{"compound": "zinc scandium sulfide (ZnSc6S4)", "space_group": "C2/m", "method": "r²SCAN", "mean atomic volume [Å³/atom]": 19}